Relaxed structures from a DFT study of Be on Si's site at the perfect 60° dislocation in Si (Fd-3m)

They can include metastable forms and reference structures, such as a clean host or a free molecule. Learned potentials proposed many of the starting structures, and made any amorphous part.

The defect in the dipole's cell (BeSi575, charge +2), relaxed in r2SCAN:
576
Lattice="18.2425 -18.9558 -1.0481 21.6862 18.9558 0.6063 0 0 15.3992" pbc="T T T"
Si 23.819 -0.415 -0.157
Si 17.629 -2.762 -0.068
Si 25.959 0.418 -0.15
Si 19.798 -16.202 -0.008
Si 15.355 -15.433 -0.007
Si 22.088 -15.404 0.011
Si 20.043 -6.729 0.043
Si 22.257 -5.935 0.047
Si 15.473 -3.597 -0.005
Si 22.104 -3.569 -0.032
Si 24.316 -2.752 -0.006
Si 15.598 -13.088 0.107
Si 22.262 -13.036 0.062
Si 17.812 -12.262 0.069
Si 24.539 -12.274 0.106
Si 17.874 -9.899 0.092
Si 24.589 -9.88 0.105
Si 20.089 -9.095 0.072
Si 13.493 -6.834 0.133
Si 26.842 -6.659 0.124
Si 15.638 -5.951 0.073
Si 29.095 -3.319 0.149
Si 11.299 -3.167 0.133
Si 13.527 -9.154 0.159
Si 26.848 -9.083 0.168
Si 29.096 -5.771 0.191
Si 11.325 -9.884 0.33
Si 31.536 -2.648 0.341
Si 10.894 -0.919 0.325
Si 32.227 -0.34 0.437
Si 9.129 -6.135 0.471
Si 38.783 -0.428 0.498
Si 34.479 0.395 0.492
Si 6.914 -6.783 0.603
Si 9.146 -3.852 0.588
Si 34.767 2.754 0.605
Si 4.996 -2.741 0.754
Si 30.73 3.833 0.89
Si 32.996 6.766 0.86
Si 5.433 -0.406 0.962
Si 7.707 0.317 1.033
Si 1.132 0.408 0.962
Si 30.78 6.122 0.99
Si 8.397 2.624 1.129
Si 28.599 9.867 1.133
Si 29.037 0.887 1.229
Si 10.846 3.291 1.342
Si 10.843 5.742 1.297
Si 13.09 9.053 1.318
Si 26.4 9.138 1.319
Si 24.305 13.068 1.35
Si 28.61 3.137 1.434
Si 17.687 5.907 1.442
Si 24.303 5.93 1.419
Si 13.099 6.629 1.365
Si 19.9 6.701 1.445
Si 26.443 6.819 1.357
Si 19.843 9.067 1.408
Si 15.348 9.851 1.378
Si 22.054 9.873 1.385
Si 15.392 12.246 1.371
Si 22.1 12.235 1.397
Si 17.665 13.013 1.41
Si 24.463 15.421 1.419
Si 15.637 2.726 1.501
Si 17.852 3.541 1.526
Si 24.48 3.576 1.518
Si 17.83 15.384 1.453
Si 20.115 16.182 1.467
Si 22.326 2.74 1.568
Si 13.98 -0.451 1.67
Si 20.54 -0.418 1.739
Si 16.123 0.388 1.666
Si 27.172 -0.322 1.801
Si 22.719 0.395 1.758
Si 16.439 -16.232 1.905
Si 18.698 -15.404 1.907
Si 18.753 -3.57 1.875
Si 14.377 -2.802 1.913
Si 20.943 -2.767 1.87
Si 18.906 -13.044 1.983
Si 14.556 -12.266 2.047
Si 21.149 -12.246 1.984
Si 21.21 -9.876 1.997
Si 16.786 -9.102 2.023
Si 23.45 -9.09 2.018
Si 16.733 -6.746 2
Si 23.416 -6.71 1.984
Si 18.92 -5.933 1.96
Si 25.652 -5.898 2.026
Si 12.36 -3.903 2.04
Si 25.541 -3.514 1.951
Si 27.784 -2.632 2.014
Si 14.601 -9.928 2.081
Si 27.973 -9.927 2.112
Si 30.23 -6.63 2.139
Si 12.434 -6.185 2.11
Si 32.52 -5.891 2.242
Si 10.231 -9.159 2.293
Si 32.639 -3.504 2.274
Si 34.983 -2.762 2.332
Si 31.179 0.686 2.272
Si 10.227 -6.86 2.36
Si 35.486 -0.425 2.416
Si 37.75 0.377 2.436
Si 5.868 -5.961 2.549
Si 8.13 -2.942 2.544
Si 33.923 3.613 2.626
Si 5.944 -3.635 2.651
Si 31.73 2.922 2.734
Si 10.848 -0.886 2.771
Si 34.035 5.942 2.754
Si 2.184 -0.396 2.889
Si 4.47 0.408 2.927
Si 8.569 -0.66 2.954
Si 4.941 2.745 2.984
Si 29.711 6.827 2.975
Si 29.693 9.129 3.035
Si 7.291 3.467 3.054
Si 7.415 5.856 3.089
Si 9.707 6.595 3.197
Si 11.964 9.893 3.224
Si 25.312 9.935 3.237
Si 12.158 2.628 3.324
Si 14.294 5.873 3.312
Si 27.547 6.049 3.269
Si 23.2 6.721 3.342
Si 16.488 9.062 3.313
Si 23.141 9.078 3.306
Si 18.727 9.85 3.332
Si 18.776 12.221 3.334
Si 25.347 12.262 3.264
Si 21.016 13.023 3.331
Si 14.413 3.492 3.393
Si 27.629 3.725 3.445
Si 21.016 5.911 3.381
Si 16.532 6.682 3.356
Si 21.192 15.387 3.385
Si 23.434 16.219 3.368
Si 12.697 0.311 3.5
Si 19.009 2.744 3.48
Si 25.552 2.783 3.473
Si 21.196 3.551 3.476
Si 17.226 -0.422 3.634
Si 19.394 0.395 3.636
Si 23.923 -0.402 3.706
Si 26.089 0.473 3.724
Si 19.783 -16.195 3.828
Si 15.484 -3.6 3.841
Si 22.108 -3.561 3.817
Si 11.222 -2.987 3.846
Si 17.637 -2.766 3.79
Si 24.326 -2.75 3.846
Si 15.446 -15.437 3.869
Si 22.075 -15.397 3.852
Si 22.257 -13.032 3.909
Si 17.825 -12.257 3.919
Si 17.881 -9.894 3.942
Si 20.095 -9.091 3.921
Si 20.047 -6.724 3.89
Si 15.64 -5.955 3.929
Si 22.262 -5.93 3.895
Si 15.615 -13.082 3.952
Si 24.535 -12.271 3.953
Si 24.587 -9.879 3.953
Si 13.538 -9.182 4.038
Si 26.845 -9.084 4.016
Si 13.509 -6.871 4.039
Si 26.838 -6.661 3.973
Si 29.09 -5.776 4.036
Si 29.081 -3.328 3.989
Si 11.332 -9.906 4.186
Si 31.506 -2.657 4.184
Si 32.061 -0.323 4.208
Si 9.139 -6.088 4.31
Si 38.796 -0.429 4.349
Si 34.399 0.398 4.313
Si 6.925 -6.755 4.445
Si 9.139 -3.791 4.413
Si 34.91 2.726 4.512
Si 5.018 -2.741 4.618
Si 30.791 3.777 4.742
Si 33.007 6.741 4.719
Si 1.12 0.415 4.804
Si 5.53 -0.415 4.852
Si 30.795 6.074 4.86
Si 7.874 0.297 4.97
Si 8.427 2.631 4.989
Si 28.602 9.892 4.984
Si 26.397 9.17 5.142
Si 10.859 3.299 5.2
Si 10.848 5.747 5.151
Si 13.102 6.631 5.216
Si 26.431 6.859 5.158
Si 13.092 9.054 5.169
Si 15.349 9.85 5.228
Si 22.056 9.871 5.24
Si 15.396 12.241 5.221
Si 24.311 13.064 5.212
Si 17.687 5.903 5.299
Si 24.304 5.937 5.267
Si 19.902 6.698 5.305
Si 19.844 9.066 5.263
Si 22.102 12.235 5.252
Si 17.667 13.011 5.258
Si 17.834 15.379 5.3
Si 24.477 15.421 5.283
Si 20.116 16.183 5.314
Si 15.633 2.727 5.356
Si 22.316 2.747 5.423
Si 28.724 2.986 5.378
Si 17.858 3.537 5.391
Si 24.463 3.582 5.387
Si 13.85 -0.495 5.495
Si 16.021 0.378 5.504
Si 20.556 -0.417 5.572
Si 22.723 0.402 5.576
Si 18.76 -3.571 5.729
Si 20.948 -2.765 5.721
Si 27.251 -0.329 5.708
Si 16.493 -16.238 5.783
Si 18.732 -15.407 5.774
Si 18.911 -13.045 5.839
Si 21.153 -12.245 5.838
Si 21.211 -9.876 5.849
Si 23.415 -6.71 5.835
Si 18.931 -5.931 5.811
Si 12.289 -3.732 5.803
Si 25.543 -3.516 5.803
Si 14.38 -2.804 5.753
Si 14.585 -12.276 5.903
Si 14.625 -9.949 5.942
Si 16.797 -9.097 5.875
Si 23.451 -9.091 5.87
Si 16.745 -6.741 5.852
Si 12.388 -6.056 5.926
Si 25.652 -5.9 5.878
Si 27.792 -2.649 5.869
Si 27.973 -9.923 5.961
Si 30.23 -6.626 5.987
Si 10.241 -9.139 6.133
Si 32.521 -5.888 6.085
Si 32.642 -3.5 6.114
Si 10.222 -6.838 6.198
Si 34.985 -2.767 6.177
Si 35.462 -0.43 6.232
Si 31.37 0.642 6.217
Si 37.743 0.378 6.271
Si 5.885 -5.949 6.402
Si 8.191 -2.938 6.416
Si 29.094 0.878 6.43
Si 5.988 -3.621 6.513
Si 34.001 3.621 6.482
Si 31.823 2.927 6.591
Si 34.067 5.947 6.613
Si 2.159 -0.389 6.721
Si 4.428 0.419 6.739
Si 4.928 2.752 6.824
Si 29.719 6.845 6.819
Si 8.77 -0.713 6.91
Si 7.284 3.481 6.893
Si 7.411 5.866 6.934
Si 29.705 9.146 6.875
Si 9.705 6.601 7.046
Si 27.515 6.178 7.084
Si 11.964 9.897 7.073
Si 25.334 9.91 7.101
Si 25.367 12.25 7.121
Si 12.158 2.599 7.181
Si 14.404 3.484 7.245
Si 27.6 3.898 7.193
Si 14.29 5.867 7.164
Si 21.035 5.91 7.239
Si 16.527 6.681 7.207
Si 23.221 6.722 7.201
Si 16.485 9.06 7.164
Si 23.153 9.079 7.162
Si 18.723 9.852 7.182
Si 18.772 12.222 7.186
Si 21.011 13.025 7.181
Si 21.182 15.388 7.234
Si 23.419 16.227 7.211
Si 19.039 2.749 7.345
Si 25.594 2.788 7.31
Si 12.759 0.287 7.422
Si 21.238 3.551 7.356
Si 17.231 -0.414 7.452
Si 23.835 -0.408 7.54
Si 19.414 0.398 7.471
Si 25.976 0.433 7.543
Si 17.632 -2.757 7.635
Si 19.795 -16.201 7.7
Si 15.466 -15.439 7.733
Si 22.086 -15.404 7.715
Si 20.047 -6.724 7.744
Si 22.261 -5.93 7.747
Si 15.477 -3.592 7.697
Si 22.109 -3.563 7.668
Si 24.321 -2.746 7.693
Si 15.622 -13.086 7.818
Si 22.261 -13.036 7.764
Si 17.828 -12.255 7.774
Si 24.538 -12.274 7.807
Si 17.884 -9.893 7.796
Si 24.589 -9.88 7.805
Si 20.096 -9.09 7.774
Si 13.5 -6.828 7.833
Si 26.843 -6.657 7.824
Si 15.644 -5.946 7.774
Si 29.101 -3.319 7.843
Si 11.3 -3.163 7.833
Si 13.538 -9.147 7.859
Si 26.848 -9.082 7.868
Si 29.097 -5.771 7.888
Si 11.341 -9.878 8.029
Si 31.542 -2.656 8.036
Si 10.894 -0.916 8.023
Si 32.233 -0.354 8.125
Si 9.131 -6.128 8.168
Si 38.782 -0.425 8.204
Si 34.499 0.385 8.193
Si 6.916 -6.773 8.299
Si 9.147 -3.846 8.285
Si 34.941 2.723 8.38
Si 4.995 -2.739 8.452
Si 30.856 3.823 8.559
Si 33.022 6.772 8.559
Si 5.43 -0.404 8.661
Si 7.705 0.317 8.732
Si 1.131 0.41 8.666
Si 30.816 6.112 8.704
Si 8.392 2.625 8.827
Si 28.604 9.88 8.832
Si 29.064 0.909 8.872
Si 10.842 3.291 9.04
Si 10.841 5.742 8.996
Si 13.089 9.053 9.018
Si 26.412 9.138 9.024
Si 24.305 13.071 9.05
Si 28.715 3.165 9.075
Si 17.689 5.908 9.145
Si 24.331 5.931 9.131
Si 13.097 6.629 9.064
Si 19.902 6.704 9.149
Si 26.468 6.817 9.069
Si 19.843 9.069 9.109
Si 15.347 9.852 9.077
Si 22.055 9.875 9.086
Si 15.393 12.245 9.07
Si 22.1 12.237 9.097
Si 17.665 13.015 9.111
Si 24.462 15.423 9.119
Si 15.637 2.728 9.204
Si 17.851 3.543 9.233
Si 17.83 15.385 9.156
Si 20.114 16.185 9.169
Si 22.409 2.754 9.306
Si 24.592 3.586 9.277
Si 13.982 -0.448 9.37
Si 20.559 -0.409 9.441
Si 16.124 0.391 9.367
Si 27.208 -0.304 9.481
Si 22.743 0.403 9.462
Si 18.719 -15.404 9.637
Si 18.76 -3.565 9.576
Si 25.552 -3.505 9.648
Si 14.38 -2.796 9.614
Si 20.95 -2.759 9.571
Si 16.474 -16.238 9.661
Si 18.912 -13.043 9.692
Si 14.553 -12.267 9.748
Si 21.153 -12.243 9.689
Si 21.213 -9.873 9.7
Si 16.788 -9.1 9.724
Si 23.453 -9.086 9.72
Si 16.737 -6.744 9.701
Si 23.42 -6.705 9.684
Si 18.924 -5.928 9.66
Si 25.656 -5.891 9.725
Si 12.364 -3.895 9.739
Si 27.795 -2.621 9.706
Si 14.604 -9.928 9.782
Si 27.973 -9.928 9.811
Si 30.23 -6.631 9.838
Si 12.441 -6.174 9.808
Si 32.52 -5.894 9.941
Si 31.2 0.703 9.934
Si 10.244 -9.134 9.985
Si 32.638 -3.51 9.974
Si 34.981 -2.767 10.039
Si 10.236 -6.841 10.056
Si 35.481 -0.431 10.129
Si 37.748 0.376 10.145
Si 5.869 -5.957 10.247
Si 8.131 -2.94 10.243
Si 33.925 3.602 10.296
Si 5.945 -3.632 10.35
Si 10.847 -0.884 10.468
Si 31.732 2.917 10.469
Si 34.035 5.932 10.46
Si 2.183 -0.395 10.591
Si 4.47 0.407 10.629
Si 8.569 -0.658 10.653
Si 4.94 2.745 10.688
Si 29.766 6.867 10.687
Si 29.712 9.159 10.727
Si 7.29 3.466 10.755
Si 7.414 5.856 10.789
Si 9.706 6.595 10.897
Si 11.963 9.893 10.923
Si 25.317 9.936 10.936
Si 12.153 2.628 11.022
Si 14.291 5.874 11.011
Si 27.612 6.083 10.978
Si 23.209 6.723 11.041
Si 16.486 9.065 11.013
Si 23.146 9.079 11.006
Si 18.726 9.853 11.031
Si 18.775 12.223 11.035
Si 25.35 12.263 10.964
Si 21.015 13.026 11.031
Si 14.406 3.493 11.09
Si 21.024 5.912 11.081
Si 16.529 6.685 11.054
Si 21.191 15.388 11.085
Si 23.434 16.221 11.068
Si 12.696 0.312 11.199
Si 19.021 2.745 11.177
Si 25.796 2.828 11.239
Si 21.212 3.553 11.174
Si 27.958 3.784 11.197
Si 17.229 -0.422 11.333
Si 19.398 0.396 11.334
Si 23.958 -0.378 11.404
Si 26.141 0.485 11.422
Si 19.796 -16.199 11.55
Si 15.485 -3.601 11.541
Si 22.121 -3.55 11.516
Si 11.221 -2.984 11.545
Si 17.637 -2.766 11.489
Si 24.342 -2.735 11.544
Si 15.396 -15.436 11.591
Si 22.084 -15.397 11.562
Si 22.26 -13.032 11.612
Si 17.819 -12.258 11.622
Si 17.879 -9.895 11.644
Si 20.094 -9.088 11.622
Si 20.051 -6.72 11.59
Si 15.638 -5.957 11.629
Si 22.267 -5.921 11.595
Si 15.604 -13.083 11.656
Si 24.537 -12.271 11.654
Si 24.588 -9.879 11.653
Si 13.526 -9.187 11.734
Si 26.846 -9.084 11.716
Si 13.507 -6.874 11.737
Si 26.839 -6.661 11.672
Si 29.09 -5.776 11.735
Si 29.083 -3.329 11.685
Si 11.318 -9.909 11.875
Si 31.502 -2.661 11.88
Si 32.036 -0.326 11.884
Si 9.14 -6.084 12.008
Si 34.369 0.404 12.013
Si 6.926 -6.75 12.145
Si 9.139 -3.789 12.113
Si 38.794 -0.432 12.056
Si 34.833 2.743 12.225
Be 30.695 3.836 12.164
Si 5.019 -2.742 12.319
Si 32.95 6.741 12.398
Si 1.121 0.414 12.508
Si 5.532 -0.417 12.552
Si 30.77 5.961 12.554
Si 7.876 0.296 12.67
Si 8.429 2.63 12.689
Si 28.609 9.899 12.678
Si 26.405 9.17 12.839
Si 10.859 3.299 12.899
Si 10.848 5.747 12.85
Si 13.101 6.631 12.915
Si 26.444 6.859 12.854
Si 13.09 9.055 12.869
Si 15.348 9.851 12.929
Si 22.055 9.874 12.936
Si 15.394 12.243 12.923
Si 22.102 12.237 12.949
Si 24.311 13.066 12.91
Si 15.625 2.725 13.049
Si 17.684 5.904 12.994
Si 24.318 5.94 12.964
Si 19.899 6.701 12.998
Si 19.842 9.067 12.959
Si 17.667 13.009 12.961
Si 17.834 15.376 13.005
Si 24.478 15.421 12.981
Si 20.115 16.18 13.017
Si 22.355 2.748 13.102
Si 17.847 3.536 13.077
Si 24.515 3.587 13.065
Si 13.848 -0.497 13.193
Si 16.019 0.376 13.2
Si 20.563 -0.416 13.267
Si 22.732 0.402 13.269
Si 28.965 2.951 13.312
Si 18.761 -3.573 13.427
Si 20.949 -2.765 13.419
Si 27.23 -0.349 13.419
Si 16.461 -16.236 13.489
Si 18.713 -15.408 13.479
Si 18.906 -13.047 13.539
Si 21.15 -12.247 13.538
Si 21.209 -9.877 13.549
Si 23.414 -6.712 13.534
Si 18.928 -5.935 13.51
Si 12.287 -3.734 13.502
Si 25.543 -3.52 13.503
Si 14.378 -2.806 13.451
Si 14.551 -12.287 13.596
Si 14.607 -9.957 13.638
Si 16.784 -9.105 13.573
Si 23.45 -9.092 13.569
Si 16.741 -6.746 13.55
Si 12.385 -6.059 13.624
Si 25.651 -5.902 13.577
Si 27.793 -2.661 13.57
Si 27.974 -9.923 13.661
Si 30.229 -6.624 13.687
Si 10.234 -9.142 13.827
Si 32.519 -5.883 13.788
Si 32.637 -3.493 13.815
Si 10.219 -6.841 13.898
Si 34.981 -2.763 13.878
Si 35.444 -0.423 13.929
Si 31.342 0.6 13.912
Si 37.73 0.377 13.971
Si 5.886 -5.953 14.104
Si 8.191 -2.94 14.118
Si 33.725 3.66 14.098
Si 5.988 -3.624 14.214
Si 29.088 0.774 14.214
Si 31.431 2.945 14.183
Si 34.014 5.963 14.291
Si 2.163 -0.393 14.421
Si 4.432 0.418 14.439
Si 4.939 2.75 14.528
Si 29.718 6.843 14.479
Si 8.77 -0.716 14.611
Si 7.291 3.481 14.595
Si 7.414 5.866 14.634
Si 29.699 9.14 14.572
Si 9.707 6.601 14.746
Si 27.518 6.179 14.786
Si 11.964 9.898 14.774
Si 25.332 9.913 14.793
Si 25.366 12.25 14.818
Si 12.157 2.597 14.88
Si 14.404 3.482 14.943
Si 27.587 3.895 14.915
Si 14.288 5.866 14.863
Si 21.028 5.909 14.928
Si 16.525 6.68 14.904
Si 23.213 6.726 14.888
Si 16.484 9.06 14.863
Si 23.149 9.081 14.855
Si 18.723 9.85 14.881
Si 18.772 12.22 14.885
Si 21.011 13.022 14.88
Si 21.184 15.384 14.933
Si 23.42 16.224 14.911
Si 19.022 2.744 15.021
Si 25.581 2.771 15.002
Si 21.216 3.548 15.015
Si 17.227 -0.418 15.147
Si 12.759 0.285 15.122
Si 19.409 0.394 15.162
